Computed values

Ni2CuIn [P4/mmm]; r2SCAN (remark: doubtful); Fermi-surface average of vF: 4.205 10⁵ m/s
NbOF2 [P4/mmm]; r²SCAN+SOC; density of electronic states g(E) within roughly 0.2 eV on either side of the Fermi level: 0.475 states/eV per atom
MgCd3Zn2S6 [Cm]; r2SCAN; formation energy from the elements: -0.98 eV per atom
HfTa [Pm-3m], (001) biaxial strain, ε = -2.25%; LDA (remark: doubtful); ΔE vs. the undeformed cell: 6.078 meV/atom